Calculated properties

When AsN2F5 (Immm) is calculated with r2SCAN+D3(BJ) (remark: doubtful: two programs disagree under rev-vdW-DF2), the cell volume per atom is 15.0 Å3/atom. When Mn2Ir5Rh5 (Pmmm) (+4.5% shear strain between [010] and [100]) is calculated with TM, the electronic density of states near the Fermi level (within about 0.4 eV) is 1.018 states/eV per atom, the electron spin polarization in an energy window around EF is 24.35 % and the maximum local spin moment is 2.909 Bohr magnetons. We ran HSE06 on AgIn3Sb3 (I4mm) and found that its electronic density of states near the Fermi level (within about 0.2 eV) is 0.389 states/eV per atom. When MnFe3 (P4/mmm) is calculated with HSE06 (remark: doubtful: it includes the strain energy of another functional's geometry), the total energy with respect to the Fm-3m-ordered phase is 44.86 meV atom⁻¹. We ran r²SCAN on In2MnZr2S6 (C2/m) (remark: doubtful: the gap is so narrow that the bands may be crossed or inverted) and found that its calculated band-gap energy is 0.12 eV. When Fe2InN (P63/mmc) is calculated with SevenNet-0 (machine-learned potential), the lowest Γ-point phonon frequency excluding acoustic modes (imaginary reported as negative) is -183.8 1/cm. We ran r²SCAN on TiMo2TaSi4 (Pmm2) and found that its cell volume per atom is 14.9 Å3/atom. We ran PBEsol on Hf3Ti3CoSb2 (P-62m) (on the lattice of Hf3Zr3CoSb2) and found that its electronic density of states near the Fermi level (within about 0.2 eV) is 0.865 states/eV per atom, its Voigt–Reuss–Hill shear modulus is 54.34 GPa, its Hill Young's modulus EH is 135.0 GPa, its elastic stiffness constant C11 is 169.2 GPa, its elastic stiffness constant C12 is 73.82 GPa and its elastic stiffness constant C13 is 42.63 GPa. When Al2SSeTe (P1) (P1 order with 52% unlike pairs) is calculated with r²SCAN, the heat of formation is -0.90 eV per atom. We ran PBEsol on LaLi5 (F-43m) and found that its electronic density of states near the Fermi level (within about 0.2 eV) is 0.598 states/eV per atom, its Voigt–Reuss–Hill shear modulus is 9.95 GPa, its Hill Young's modulus EH is 25.24 GPa, its elastic stiffness constant C11 is 29.97 GPa, its elastic stiffness constant C12 is 12.24 GPa and its elastic stiffness constant C44 is 10.74 GPa. We ran PBEsol on PbCdSn2S4 (P2/m) (remark: without LO-TO splitting) and found that its ω_max(Γ) is 244 1/cm. We ran r²SCAN on Ba3Ni2O5 (Cmmm) and found that its heat of formation is -2.08 eV per atom. We ran PBEsol on IrPTe (Pmn21) (remark: without LO-TO splitting) and found that its ω_max(Γ) is 415 1/cm. We ran r²SCAN on In3S4 (C2/m) and found that its calculated density is 4.844 g cm⁻³, its average nearest-neighbor distance ⟨dNN⟩ is 2.599 Å, its unit-cell edge length a is 14.04 Å, its unit cell dimension b is 3.832 Å, its c lattice constant is 6.550 Å and its angle β between the conventional lattice vectors a and c is 113.2 °. We ran LDA on ZnInGaSe2Te2 (C2) (remark: doubtful) and found that its average electron effective mass is 0.10 m₀. We ran PBEsol on TaMn2Ga (P4/mmm) (remark: without LO-TO splitting) and found that its ω_max(Γ) is 289 1/cm. When CoCuAl3 (I4mm) is calculated with PBEsol, the cell volume per atom is 12.9 Å3/atom. When SiZr3SnO10 (R3m) is calculated with r²SCAN, the cell volume per atom is 10.4 Å3/atom. We ran HSE06 on Ca2MoO5 (C2) (-2.25% biaxial strain in the (001) plane) and found that its unit-cell edge length a is 10.25 Å, its unit cell dimension b is 4.258 Å, its c lattice constant is 6.469 Å, its calculated density is 3.610 g cm⁻³, its average nearest-neighbor distance ⟨dNN⟩ is 1.946 Å and its shortest center-to-vertex distance in the Ca coordination polyhedron is 2.280 Å. We ran r2SCAN+D3(BJ) on Sb2As2Te3 (Pm) (at 6 GPa) and found that its calculated band-gap energy is 0.00 eV. We ran r²SCAN on Cu6Pb (R-3m) and found that its electronic density of states near the Fermi level (within about 0.2 eV) is 0.292 states/eV per atom. We ran PET-MAD-S 1.6 (machine-learned potential) on HfRu4Ge3 (Pmmm) and found that its Voigt–Reuss–Hill shear modulus is 107.6 GPa, its Hill Young's modulus EH is 273.7 GPa, its Poisson's ratio (Voigt–Reuss–Hill average) is 0.272, its isotropic aggregate VP is 5.465 km/s, its aggregate shear-wave velocity VS is 3.061 km/s and its ΘD (elastic) is 416.3 K. We ran r²SCAN on W3Ta7 (C2/m) and found that its avg. NN distance at the W site (8 neighbors) is 2.819 Å. When Hf3B2N (P-3m1) is calculated with HSE06, the calculated band-gap energy is 0.00 eV.